First-principles data

According to rev-vdW-DF2, the band of the twist of CH2 bonded to two C (mixed with the C-C stretch of CH2 bonded to C and N; rock of CH2 bonded to C and N; the lower in wavenumber of 2 such; one mode per cell) at the reacting site after the step O-H* + SiMe3(NC4H8) → O-SiMe2(NC4H8)* + CH4 on a-SiO2 (4.1 OH/nm²) (cell area 1.5 nm²) (remark: such values missed their lab check in r2SCAN+rVV10; one small patch, and a learned potential made the glass; the product may have lower forms) has a harmonic wavenumber of 897 cm-1.